Calculated properties

Formula & Symmetry & Theory & Remark & Result \\
\hline
Ru$_3$Dy$_2$Ge$_5$ & Ibam, No. 72 & r2SCAN & - & Ge 4p PDOS per atom integrated over occupied states 2.7; centroid of the occupied Ge 4p PDOS (E$_F$ = 0) -3.77 eV \\
Ni$_4$Fe & Immm, No. 71 & r2SCAN & - & EFG V$_{zz}$ (Fe) -2.82 ×10²¹ V/m²; electric field gradient asymmetry η at the iron nucleus 0.27 \\
C$_{15}$H$_{11}$FO & Cc, No. 9 & r2SCAN+rVV10 & - & NN C–H separation 1.08 angstrom; NN C–O separation 1.23 angstrom; shortest C–C distance 1.35 angstrom; NN C–F separation 1.35 angstrom \\
AlIn$_3$Sr & I4mm, No. 107 & r2SCAN & - & absorption cross section per unit volume of a small sphere in water from 400 to 700 nm 9.5 μm²/μm³; absorption cross section per unit volume of a small sphere in water from 700 to 1350 nm 4.6 μm²/μm³ \\
Ga$_4$In$_3$ & I4/mmm, No. 139 & r2SCAN & - & mean atomic volume 22 Å^3/atom \\
Y4ZrRh3 & I4/mcm & r2SCAN & - & ρλ along the worst axis 26.8 ×10⁻¹⁶ Ω m²; spin polarization of the current 9 % \\
ordered CaIn$_{1.5}$Ga$_{0.5}$ & P3m1, No. 156 & r2SCAN & - & ρλ along the worst axis 141 ×10⁻¹⁶ Ω m² \\
Pd$_{15}$Fe$_4$Cr & P4/mmm, No. 123 & r2SCAN & - & Cr 3d contribution to N(E$_F$) in states per eV per Cr atom 1.27; Fe 3d contribution to N(E$_F$) in states per eV per Fe atom 0.41; Pd 4d contribution to N(E$_F$) in states per eV per Pd atom 0.54 \\
ordered YTe$_{0.5}$S$_{0.5}$ & R3m, No. 160 & r2SCAN+rVV10 & metallic, and in good metals electrons carry most of the heat & Pugh ratio (K/G) 1.62; longitudinal sound velocity 5.14 km/s; S-wave velocity V$_S$ 2.99 km/s; mean sound speed 3.32 km/s; T$_{Debye}$ 339 K; glass limit of κ$_{lat}$ 0.73 W m-1 K-1 \\
BiIn$_8$ & I4/mmm, No. 139 & r2SCAN & - & N(E$_F$) with SOC 0.48 per eV per atom \\
Ga$_2$Cr$_3$NbC$_2$ & P3m1, No. 156 & r2SCAN & - & real relative permittivity (n² − k²) at 633 nm 9.9; imaginary part of the dielectric function at 633 nm 23 \\
TlRbSe$_4$ & Cm, No. 8 & r2SCAN+rVV10 & - & mean atomic volume 29 Å^3/atom \\
AlFeCuO$_4$ & P2$_1$, No. 4 & r2SCAN+U & - & mean Bader basin volume V$_{Bader}$ of Cu 8.5 Å^3; mean Bader basin volume V$_{Bader}$ of Fe 9.4 Å^3; mean Bader basin volume V$_{Bader}$ of Al 3.2 Å^3; mean Bader basin volume V$_{Bader}$ of O 12.1 Å^3 \\
Zn$_3$Rh$_4$Mo & P4/mmm, No. 123 & r2SCAN & - & mean Bader effective charge Q$_B$ of Mo 1.01 e; mean Bader effective charge Q$_B$ of Rh -0.57 e; mean Bader effective charge Q$_B$ of Zn 0.42 e \\
ordered MnTe$_{0.5}$Se$_{1.5}$ & P$\bar{3}$m1, No. 164 & r2SCAN + spin-orbit coupling & - & magnetic anisotropy constant K 3.52 MJ/m³; E$_{MAE}$ 1.5 meV per magnetic atom; magnetic anisotropy field H$_K$ 16 T; magnetic hardness parameter 3.92; theoretical maximum energy product 57 kJ/m³; spin magnetization 0.54 T \\
HfRuRhGa & F-43m & r2SCAN & - & N(E$_F$) 0.079 per eV per atom \\